{"compound": "Ag1 Mo2 Pt1", "space_group": "Pmm2, no. 25", "system": "-1.2% [010] uniaxial strain", "method": "LDA", "longest distance from Ag to its first shell of neighbours [Å]": 2.837, "mean transverse strain [%]": 0.314}
{"compound": "Ag2 Al4 Pd1 Zn1", "space_group": "Amm2, no. 38", "system": "under biaxial strain of -0.8% in the (010) plane", "method": "PBEsol", "longest distance from Ag to its first shell of neighbours [Å]": 3.012, "strain normal to the (010) plane [%]": 1.808}
{"compound": "silver aluminate", "space_group": "Pna2_1, no. 33", "method": "PBEsol", "longest distance from Ag to its first shell of neighbours [Å]": 2.481}
{"compound": "Ag1 In1 S1 Te1", "space_group": "I2_12_12_1, no. 24", "system": "-2.25% [010] uniaxial strain", "method": "PBEsol", "longest distance from Ag to its first shell of neighbours [Å]": 2.756, "mean transverse strain [%]": 1.017}
{"compound": "Ag2 Pd1", "space_group": "Immm, no. 71", "system": "6 GPa", "method": "PBE", "longest distance from Ag to its first shell of neighbours [Å]": 2.857, "change in volume [%]": -4.548}
{"compound": "silver copper sulfide", "space_group": "Cmcm, no. 63", "system": "under biaxial strain of -3.6% in the (010) plane", "method": "PBE", "longest distance from Ag to its first shell of neighbours [Å]": 2.443, "strain normal to the (010) plane [%]": 3.092}
{"compound": "Ag1 Ta1 W3", "space_group": "Cm, no. 8", "system": "5 GPa", "method": "r2SCAN", "longest distance from Ag to its first shell of neighbours [Å]": 3.212, "change in volume [%]": -1.947}
{"compound": "Ag1 Al2 Cu1", "space_group": "Cm, no. 8", "system": "-0.8% [001] uniaxial strain", "method": "PBE", "longest distance from Ag to its first shell of neighbours [Å]": 3.032, "mean transverse strain [%]": 0.285}
{"compound": "Ag2 Ta1 W1", "space_group": "Imm2, no. 44", "system": "12 GPa", "method": "PBEsol", "remark": "doubtful: the cells may differ in a second way, such as a distortion that only some of them made, so their differences needn't come from the stated change", "longest distance from Ag to its first shell of neighbours [Å]": 3.475, "change in volume [%]": -6.351}
{"compound": "Ag3 Al4 Cu3 La2", "space_group": "Amm2, no. 38", "system": "-1.6% [010] uniaxial strain", "method": "r2SCAN", "longest distance from Ag to its first shell of neighbours [Å]": 3.314, "mean transverse strain [%]": 0.485}
{"compound": "Ag1 As1 Cl1 In1", "space_group": "I2_12_12_1, no. 24", "method": "PBE", "longest distance from Ag to its first shell of neighbours [Å]": 2.538}
{"compound": "Ag2 Cl1 H2 P1", "space_group": "Amm2, no. 38", "system": "12 GPa", "method": "PBE+D3(BJ)", "longest distance from Ag to its first shell of neighbours [Å]": 2.675, "change in volume [%]": -19.41}
{"compound": "Ag1 Mo5", "space_group": "P2/m, no. 10", "system": "+2% [001] uniaxial strain", "method": "PBE", "longest distance from Ag to its first shell of neighbours [Å]": 3.421, "mean transverse strain [%]": -0.704}
{"compound": "Ag2 Al5 Ni1", "space_group": "Pmm2, no. 25", "system": "under biaxial strain of +1.2% in the (001) plane", "method": "PBEsol", "longest distance from Ag to its first shell of neighbours [Å]": 3.024, "strain normal to the (001) plane [%]": -1.139}
{"compound": "Ag2 Cu1 Sn1", "space_group": "Pm, no. 6", "system": "+1.6% [010] uniaxial strain", "method": "PBE", "longest distance from Ag to its first shell of neighbours [Å]": 3.237, "mean transverse strain [%]": -0.634}
{"compound": "AgNiCu2Al4", "space_group": "Pmmm", "method": "PBE", "longest distance from Ag to its first shell of neighbours [Å]": 3.150}
{"compound": "silver sulphide", "space_group": "Cmcm, no. 63", "system": "-3% [100] uniaxial strain", "method": "PBEsol", "longest distance from Ag to its first shell of neighbours [Å]": 2.597, "mean transverse strain [%]": 3.106}
{"compound": "Ag1 W6", "space_group": "Fmmm, no. 69", "system": "under biaxial strain of -0.8% in the (100) plane", "method": "PBEsol", "longest distance from Ag to its first shell of neighbours [Å]": 3.208, "strain normal to the (100) plane [%]": 0.778}
{"compound": "Ag1 Au2 Hf1 Zr5", "space_group": "Fmm2, no. 42", "system": "under biaxial strain of +1.5% in the (001) plane", "method": "r2SCAN", "longest distance from Ag to its first shell of neighbours [Å]": 3.263, "strain normal to the (001) plane [%]": -2.031}
{"compound": "AgCu3In2", "space_group": "Amm2", "system": "+2.4% biaxial strain in the (001) plane", "method": "PBEsol", "longest distance from Ag to its first shell of neighbours [Å]": 3.325, "strain normal to the (001) plane [%]": -2.688}
{"compound": "AgCuCd", "space_group": "Imma", "system": "-0.75% uniaxial strain along [001]", "method": "PBEsol", "longest distance from Ag to its first shell of neighbours [Å]": 3.060, "mean transverse strain [%]": 0.339}
{"compound": "Ag1 Cu5 Sn2", "space_group": "Pm, no. 6", "system": "+1.5% [100] uniaxial strain", "method": "LDA", "longest distance from Ag to its first shell of neighbours [Å]": 2.976, "mean transverse strain [%]": -0.553}
{"compound": "Ag3 Ni3 Sn2", "space_group": "Pm, no. 6", "system": "under biaxial strain of +3% in the (001) plane", "method": "PBEsol", "longest distance from Ag to its first shell of neighbours [Å]": 3.338, "strain normal to the (001) plane [%]": -2.670}
{"compound": "Ag2 W3", "space_group": "Fmmm, no. 69", "system": "under biaxial strain of +2.4% in the (100) plane", "method": "PBEsol", "longest distance from Ag to its first shell of neighbours [Å]": 3.323, "strain normal to the (100) plane [%]": -2.358}
{"compound": "Ag4TeO5", "space_group": "P-1", "method": "PBEsol", "longest distance from Ag to its first shell of neighbours [Å]": 2.583}
{"compound": "Ag1 Co2 Cu1 Nb2", "space_group": "Pmma, no. 51", "method": "PBEsol", "longest distance from Ag to its first shell of neighbours [Å]": 2.508}
{"compound": "silver selenide", "space_group": "P2_12_12_1, no. 19", "system": "under biaxial strain of +1.5% in the (001) plane", "method": "r2SCAN", "longest distance from Ag to its first shell of neighbours [Å]": 3.377, "strain normal to the (001) plane [%]": -2.488}
{"compound": "Ag1 Au1 Hg2", "space_group": "Pmm2, no. 25", "system": "under biaxial strain of -2.25% in the (001) plane", "method": "PBEsol", "longest distance from Ag to its first shell of neighbours [Å]": 3.117, "strain normal to the (001) plane [%]": 3.849}
{"compound": "Ag2PdO2", "space_group": "Immm", "method": "PBEsol", "longest distance from Ag to its first shell of neighbours [Å]": 2.250}
{"compound": "Ag1 Cu1 In1 Sn1", "space_group": "Pm, no. 6", "system": "4.5 GPa", "method": "PBEsol", "longest distance from Ag to its first shell of neighbours [Å]": 3.294, "change in volume [%]": -5.299}
{"compound": "Pt2NiAg2Cu7", "space_group": "Pmmm", "method": "PBEsol", "longest distance from Ag to its first shell of neighbours [Å]": 2.740}
{"compound": "IrAgCdSn", "space_group": "P21", "system": "+0.8% biaxial strain in the (100) plane", "method": "PBE", "longest distance from Ag to its first shell of neighbours [Å]": 3.419, "strain normal to the (100) plane [%]": -0.592}